Computed values

| Formula | Symmetry | Case | Theory | Remark | Result | measured |
|---|---|---|---|---|---|---|
| α-Sc | - | - | PBEsol | - | lattice constant a 3.277 angstrom; cell length c 5.082 angstrom; ρ 3.158 g/cc; mean nearest-neighbour distance 3.168 angstrom; mean Sc–neighbor distance (12 nearest neighbors) 3.223 angstrom | a = 3.31, c = 5.27 Å (293 K), density = 3.04 g/cm³ |
| Cd2SSe | R-3m, No. 166 | Br incorporated on the Se sublattice, doped with 25% bromine | optB86b-vdW | doubtful | DOS near E_F (about ±0.4 eV) 0.095 states/eV per atom | - |
| GeSb2Te4 | R-3m | Ga substituting for Ge, 1 in 4 | rev-vdW-DF2 | doubtful: it includes the strain energy of another functional's geometry | substitutional energy -0.42 eV | - |
| Ga4Al2P5As | Pmm2, No. 25 | neutral Ga-on-P antisite defect (site 5 of 5), pure-element reservoirs, 48-atom supercell | r2SCAN | doubtful: it includes the strain energy of another functional's geometry | defect formation enthalpy ΔH_f 3.35 eV | - |
| mercury phosphide HgP4 | P2_1/c, No. 14 | (010) facet, 10.4-Å-thick slab | r2SCAN | - | EA 4.42 eV | - |
| GeSiO4 | Pmn2_1, No. 31 | - | PBEsol | - | lattice constant a 2.781 angstrom; length of lattice vector b 8.651 angstrom; cell length c 4.302 angstrom | - |
| nickel titanium oxide Ni2TiO4 | Fd-3m, No. 227 | Al incorporated on the Ti sublattice, doped with 12.5% aluminum | PBEsol | - | lattice constant a 8.240 angstrom; average of the 4 shortest interatomic distances from the doping site 1.809 angstrom; ΔV/V (per-atom volumes) -0.976 % | - |
| Li-Pb compound Li3Pb | Fm-3m, No. 225 | Bi incorporated on the Pb sublattice, 1 in every 8 substituted | PBEsol | - | lattice constant a 6.610 angstrom; average of the 8 shortest interatomic distances from the doping site 2.862 angstrom; ΔV/V (per-atom volumes) 0.209 % | - |